At the r2SCAN+rVV10 level, Rh5 cluster adsorbed on the clean (-111) surface of monoclinic ZrO2 (lowest flat-lying form) shows a smallest Rh-Rh separation within the cluster of 2.47 Å, a d_min to surface O of 2.06 Å, a net atomic charge summed over the cluster, Bader method of 0.15 e, a net spin magnetisation of the cluster by Hirshfeld partitioning of 6.7 μB and an E_adh (vs. isolated cluster at its as-adsorbed geometry, positive if bound) of 6.95 eV.